Q: What does HSE06 on r²SCAN+rVV10 geometries give for a parallel bilayer of Bi2Te3 in AbCaB CaBcA stacking (stacking listed bottom to top, anions in uppercase) (remark: not checked against measurements)?
A: The valence band maximum relative to the vacuum above (at 0.04 of the way from Γ to K) is -5.393 eV, the share of the valence band maximum on layer 1 from the bottom is 50 %, the share of the valence band maximum on layer 2 from the bottom is 50 %, the conduction band minimum relative to the vacuum above (at Γ) is -4.331 eV, the share of the conduction band minimum on layer 1 from the bottom is 50 % and the share of the conduction band minimum on layer 2 from the bottom is 50 %.

Task: estimate the r²SCAN+rVV10 result for a C atom (in C2H6N; bonded to 3 H and N; one of 2 alike) of reacted HfCp(NMe2)3 (split into C9H17HfN2 (on O) and C2H6N (on Sn)) on clean rutile SnO2(110) (θ = 0.78 nm⁻²) (remark: other products may be lower).
Answer: bond length C-H 1.10 Å, bond length C-N 1.46 Å and height above the adsorbate-free surface's top heavy atom 1.5 Å

Task: estimate the RPBE result for Al-site Mn at the commensurate Al3Sc(111)/TaN(0001) heterointerface, with TaN in the WC structure type and N-terminated (solute coverage 1 atom per 0.87 nm², 1:4 coincidence cell, 0° rotation, TaN strained -1.6% and -1.6%) (remark: the same calculation in r2SCAN missed its lab check; an idealized interface, with no sites tried inside the TaN; the conductor would break within itself first; the fracture surfaces are metastable).
Answer: Rice-Wang change in the work of separation per solute atom (negative if embrittling) (solute on the TaN fracture surface) -0.31 eV

Q: What does r²SCAN-D4//ωB97X-D3(BJ) give for the gas-phase reaction Nb((CH3)3CN)(N(CH3)2)3 + BH3 ⟶ NbH(BH2NC(CH3)3)(N(CH3)2)3, an addition (remark: not checked against measurements; part of the path wasn't followed, so the barrier may be higher; a lower saddle may exist)?
A: The transition-state enthalpy at 298 K (relative to the separated reactants, singlet path, step 2 of 2) is -98.1 kJ/mol.

Q: What does HSE06 on r²SCAN geometries give for an O atom (bonded to 2 In and 2 Zn; 3.15 Å from the defect) at an O vacancy (charge 0; the missing O was bonded to 1 In and 3 Zn; nearest metals Zn at 1.7 Å, Zn at 1.7 Å, Zn at 1.7 Å, In at 2.5 Å and In at 3.4 Å) in amorphous oxide of In and Zn in the atomic ratio 1:5 (remark: such values missed their lab check; a learned potential made the glass)?
A: The quadrupole coupling C_Q of ¹⁷O is -2.15 MHz.

Q: What does r2SCAN give for an O atom (bonded to 2 In and 2 Ga; to 1 In and 2 Ga without the defect; 2.73 Å from the defect) at interstitial H (charge -1; as a hydroxyl; nearest metals Ga at 2.5 Å, In at 2.5 Å, In at 2.9 Å, In at 2.9 Å and Ga at 2.9 Å) in amorphous oxide of In and Ga in the atomic ratio 2:1 (remark: not checked against measurements; a learned potential made the glass; metals trap two of the electrons, and in HSE06 such forms are almost never as stable as charge +1; includes a lasting rearrangement of the glass; without the cell's charged background, about 0.2 eV higher per unit of positive charge; with the core hole its sign may differ)?
A: The initial-state O 1s binding-energy shift (relative to its element's mean in the defect-free film) is 0.44 eV and the initial-state O 1s binding-energy shift (relative to the same atom without the defect) is 0.10 eV.

Task: estimate the HSE06//r²SCAN+rVV10 result for HF-dosed-and-adsorbed Si(100)(2×1)-H (one H atop each dimer atom, 5.1 HF taken up per nm²) (surface unit cell of 1.18 nm²) (remark: a rebuilt layer, which a real surface needn't reach; r2SCAN+rVV10 missed its lab check on level shifts).
Answer: shift of the vacuum level from the unmodified surface (against the potential deep in the slab) 0.80 eV

Q: What does ωB97M-V//ωB97X-D3(BJ) give for the gas-phase ligand exchange Ir(hfac)(CO)2 + Zn(C2H5)2 → Ir(C2H5)(CO)2 + Zn(C2H5)(hfac) (hfac: hexafluoroacetylacetonate) (remark: not checked against measurements; DFT didn't confirm the whole path; part of the path wasn't followed, so the barrier may be higher)?
A: The transition-state enthalpy at 298 K (relative to the separated reactants, singlet path) is 19.3 kJ/mol.

Task: estimate the ωB97M-V/SMD//B3LYP-D4 result for TS-1 of the aqueous oxidation of the Ga–P bond of Ga(OH)2(H2O)–PH2 (cluster representing GaP) by H2O2 (3 further explicit waters, etchant at 1 mol/L, multistep oxidation; at this point: Ga-O forms and 2 H transfers).
Answer: Ga-P Wiberg bond order (bond to the leaving group) 0.93, intrinsic atomic orbital charge on the central Ga 1.06 e, intrinsic atomic orbital charge on the leaving P -0.23 e and Ga-O Wiberg bond order (forming bond) 0.36

Q: What does r²SCAN with half a core hole give for an O atom (neighbours In at 2.05 Å (which has 4 O), In at 2.15 Å (5 O), In at 2.27 Å (5 O); 2.35 Å from the defect) at an O vacancy (charge +2; the missing O was bonded to 2 In and 2 Zn; nearest metals Zn at 2.2 Å, In at 2.5 Å, Zn at 2.6 Å, In at 2.6 Å and Zn at 3.3 Å) in amorphous In-Zn oxide (In:Zn = 1:2) (1 eV broadening, energy scale calibrated to ZnO's measured peak) (remark: such values missed their lab check; a learned potential made the glass)?
A: The onset of the O K-edge absorption (where the cross-section reaches 0.25 Mb) is 530.63 eV, the centroid of the O K-edge absorption (over 528 to 548 eV) is 537.70 eV, the peak energy of the O K-edge absorption (1st of 3 peaks) is 532.7 eV, the peak energy of the O K-edge absorption (2nd of 3 peaks) is 535.0 eV and the peak energy of the O K-edge absorption (3rd of 3 peaks) is 539.2 eV.

Q: What does r²SCAN+rVV10 give for the band of the O-H stretch of hydrogen-bonded OH bonded to Hf and Si (the lower in wavenumber of 2 such; one mode per cell) at the reacting site after the step O-H* + Hf(NMe2)4 → O-Hf(NMe2)3* + HNMe2 on 4H-SiC(0001) with 1 ML of OH atop the surface Si atoms (1.0 nm² supercell) (remark: an idealized termination; the product may have lower forms)?
A: The harmonic wavenumber is 3435 cm-1 and the harmonic wavenumber with D in place of H is 2500 cm-1.

Task: estimate the r²SCAN with HSE06 band edges result for Ru in an interstitial position (Ru(i)) in cubic lanthana (space group No. 206) (Δμi = 0 for all elements, relative to the elemental phases) (remark: a lower state may be missing; not checked against measurements).
Answer: formation energy with Fermi level in mid gap 2.40 eV and most stable charge with Fermi level in mid gap 2 e

Q: What does HSE06-D3//r²SCAN+rVV10 give for CoCp(CO)2 adsorbed on GaN(0001), with OH on three in four of the top Ga atoms and H2O on the rest (not dissociated, surface concentration 0.95E14 cm-2) (remark: not checked against measurements; the slab has an unscreened polarization field; the surface is metastable, as it has a lower form)?
A: The adsorption energy (negative if bound) is -0.62 eV.

Task: estimate the ωB97M-V/C-PCM//B3LYP-D4 result for OH⁻-induced cleavage of the Si-C bond of SiF3-CH2NH2 in water (cluster model of an as-deposited or plasma-treated low-k film) (3 additional explicit water molecules, 1 M etchant, associative mechanism) (remark: this method missed its lab check; the change with temperature is unreliable).
Answer: log10 of the Eyring rate per bond in s⁻¹ (80 °C, 1 mol/L of etchant) -4.2

Task: estimate the PBEsol on r²SCAN geometries result for the recoil ejection of F from the surface of fluorinated monoclinic HfO2(-111), with 18.3 F per nm² (kick 50° from the outward normal at a random open azimuth to the F atom, which has 1 F-Hf bond to the surface and is outermost, 1.31 nm² cell at 0 K) (remark: not checked against measurements).
Answer: frozen-atom removal energy (to take neutral F far away with every atom frozen) 7.45 eV

Q: What does r²SCAN+rVV10//rev-vdW-DF2 give for the loss of one H atom from adsorbed HCO to the Si/Ti-terminated Ti5Si3(0001) surface, leaving CO* and H* (remark: the same calculation in rev-vdW-DF2 missed its lab check; run without spin, with rev-vdW-DF2's change with spin added; the program warned about an electronic state)?
A: The activation barrier from the adsorbed reactant is 1.14 eV.

Q: What does r²SCAN molecular dynamics give for one impact of a neutral 25 eV Xe atom on pristine tungsten (110) surface (perpendicular impact on a slab at 0 K, lateral offsets of 0.87 Å from an uppermost W and 0.84 Å from W lying 2.1 Å below the top, depth positive below the highest host atom) (remark: one trajectory, not a mean)?
A: The depth of the projectile (at 60.8 fs) is -1.37 Å, the depth of the projectile (at 89 fs) is -1.39 Å, the depth of the projectile (at 137.9 fs) is -2.43 Å, the depth of the projectile (at 161.4 fs) is -3.01 Å, the depth of the projectile (at 184.9 fs) is -3.59 Å and the depth of the projectile (at 231.8 fs) is -4.76 Å.

Q: What does r²SCAN+rVV10 give for a single W adatom on Ta(110) with 0.25 ML Mo substituted into the top layer (remark: not checked against measurements; the added element's arrangement is assumed)?
A: The hopping diffusion barrier in the easiest direction is 1.332 eV and the barrier for exchange with a surface atom is 1.916 eV.

Task: estimate the HSE06 on r²SCAN geometries result for an O atom (bonded to 3 Ga; 2.71 Å from the defect) at an O vacancy (charge +2; the missing O was bonded to 4 Ga; nearest metals Ga at 2.2 Å, Ga at 2.3 Å, Ga at 3.1 Å, Ga at 3.1 Å and Ga at 3.1 Å) in amorphous In-Ga oxide (In:Ga = 1:5) (remark: such values missed their lab check; a learned potential made the glass; includes a lasting rearrangement of the glass).
Answer: quadrupole coupling C_Q of ¹⁷O 4.90 MHz

Task: estimate the transition-state theory on r²SCAN+rVV10 result for one Ar atom in amorphous Ta3N5 (at one cell's bottleneck, in a ring of 5 Ta and 5 N atoms, centred 1.78 Å from the nearest atom of the undisturbed glass, closest contact Ar to N 2.44 Å) (remark: not checked against measurements; a learned potential made the glass; bonds of the glass change; a lower path may be missing; uncertain by an order of magnitude or more; a real film may be far more permeable).
Answer: log10 of the permeability in mol/(m s Pa) (that cell's, dilute gas, 25 °C) -111.3, log10 of the permeability in mol/(m s Pa) (that cell's, dilute gas, 200 °C) -75.5 and log10 of the permeability in mol/(m s Pa) (that cell's, dilute gas, 400 °C) -57.3

Q: What does HSE06-D3(BJ) on r²SCAN+rVV10 geometries give for an antiparallel bilayer of CdI2-type ZnCl2 on PtS2 in AbC CbA stacking (stacking written from the bottom layer up, anion sites capitalized, lattice mismatch fully accommodated by strain) (remark: not checked against measurements; sensitive to the layer spacing, which this method didn't relax)?
A: The energy relative to AbC AcB stacking is 80.58 meV per unit cell.

Task: estimate the DD-RSH-CAM result for In-site Pt (PtIn) in InAl3P4 (space group No. 215) (chemically ordered alloy).
Answer: distance from the Pt atom to its nearest neighbour, P (charge +2) 2.32 Å, displacement of the Pt atom from the lattice site (charge +2) 0.06 Å, distance from the Pt atom to its nearest neighbour, P (charge +1) 2.33 Å, displacement of the Pt atom from the lattice site (charge +1) 0.14 Å, distance from the Pt atom to its nearest neighbour, P (charge 0) 2.37 Å and displacement of the Pt atom from the lattice site (charge 0) 0.01 Å

Q: What does r²SCAN molecular dynamics give for the recoil ejection of AlF from the surface of rearranged form of amorphous Al2O3 with OH, then modified (OH replaced by F: 5.4 per nm²) (kick along the outward normal to the group AlF as a whole with ligands that it shared with its neighbours, which has 3 Al-O and 1 F-Al bonds to the surface and whose Al lies 2.24 Å below the highest atom, 1.11 nm² cell at 0 K, one trajectory after a recoil of 21.57 eV, the departing fragment being the kicked atoms with any ligands that hung on them, less any that have broken away) (remark: a learned potential made the glass)?
A: The magnetic moment within the departing fragment's atomic spheres (at 52.05 fs) is 0.00 μB and the magnetic moment within the departing fragment's atomic spheres (at 75.19 fs) is 0.00 μB.

Q: What does HISS give for interstitial O in HfZrO4 (space group Pc) (net spin 0 μB at charge 0 and 1 μB at charge -1) (remark: a lower electronic state was found; one charge is never the lowest (negative U); the host also self-traps holes; such barriers missed their lab check, and real ones can be far lower)?
A: The classical capture barrier from the configuration-coordinate curves (hole capture at charge -1) is 0.00 eV.

Task: estimate the TASK on r²SCAN geometries result for Zn2SnO4 (P4122) with Ta at 6.25% of the Sn positions and a dopant density of 7.7×10^20 cm^-3 (neutral dopants in a periodic supercell, undoped r2SCAN lattice parameters, without SOC) (remark: the same calculation in HSE06 missed its lab check).
Answer: optical effective mass along c (undoped host with as many electrons in rigid bands) 0.421 m_e and optical effective mass perpendicular to c (undoped host with as many electrons in rigid bands) 0.414 m_e

Q: What does RPBE give for Ru substituting for Cu at the (112)[1-10] symmetric tilt grain boundary in θ-CuAl2 (one solute atom per 0.83 nm²) (remark: not checked against measurements; the fracture surfaces are metastable)?
A: The Rice-Wang change in the work of separation per solute atom (negative if embrittling) (solute at its most stable site on either fracture surface) is 0.68 eV.

Q: What does G0W0@ωB97X-D3(BJ)//ωB97X-D3(BJ) give for gaseous Si(OMe)3(dmae) (name: (2-dimethylaminoethoxy)trimethoxysilane) (remark: not checked against measurements)?
A: The binding energy of occupied level 21 (counted from the highest, with levels of like energy grouped) is 21.2 eV, the binding energy of occupied level 22 (counted from the highest, with levels of like energy grouped) is 22.2 eV, the binding energy of occupied level 23 (counted from the highest, with levels of like energy grouped) is 22.7 eV, the binding energy of occupied level 24 (counted from the highest, with levels of like energy grouped) is 23.9 eV, the binding energy of occupied level 25 (counted from the highest, with levels of like energy grouped) is 28.5 eV and the binding energy of occupied level 26 (counted from the highest, with levels of like energy grouped) is 30.7 eV.

Q: What does rev-vdW-DF2 give for the reaction 1/2 [Cu(iPr-amd)]2(g) + 2 [AlH(CH3)2]2(g) → CuAl(s) + Al(iPr-amd)(CH3)2(g) + 2 Al(CH3)3(g) + 2 H2(g) (iPr-amd: N,N'-diisopropylacetamidinate) (remark: this method missed its lab check, putting depositions too far uphill)?
A: The electronic reaction energy is -1.20 eV, the reaction free energy with each gas at 1 bar (200 °C) is -3.02 eV, the reaction free energy with each gas at 1 bar (300 °C) is -3.37 eV and the reaction free energy with each gas at 1 bar (400 °C) is -3.72 eV.

Task: estimate the optB88-vdW//rev-vdW-DF2 result for the reaction Mo(NH3)Cp2* → Mo(NH3)(Cp)* + (Cp)* on Mo/N-terminated β-Mo2N(001) (remark: this method puts whole depositions too far uphill; an adsorbate's ring lies on the surface, and has nearly left its metal).
Answer: reaction energy (each species adsorbed separately) -0.10 eV

Task: estimate the PBE0-D3(BJ)//ωB97X-D3(BJ) result for the ligand-exchange pathway from Ga(CH3)F2 + Al(CH3)3 to Ga(CH3)2F + Al(CH3)2F in the gas phase (remark: not checked against measurements).
Answer: reaction enthalpy at 298 K -96.7 kJ/mol

Task: estimate the PBEsol on r²SCAN geometries result for Ti on Ni's site in Ni2Al3 (space group P-3m1) (rich limits set by the pure elements or spontaneous vacancies, ignoring other compounds) (remark: not checked against measurements).
Answer: solution energy (Ni-rich, Ti from bulk Ti) 2.97 eV and solution energy (Al-rich, Ti from bulk Ti) 1.42 eV

Q: What does ωB97M-V/SMD//B3LYP-D4 give for the first intermediate in the aqueous cleavage of the Ge-Si bond of GeH2(SiH3)-SiH3 (a cluster model of SiGe) by F⁻ (6 further explicit waters, etchant at 1 mol/L, direct path with no adduct; at this point: with the bond broken and a new group on the center)?
A: The Ge-Si Wiberg bond order (bond to the leaving group) is 0.07, the intrinsic atomic orbital charge on the central Ge is 0.64 e, the intrinsic atomic orbital charge on the leaving Si is -0.23 e and the Ge-F Wiberg bond order (new bond) is 0.50.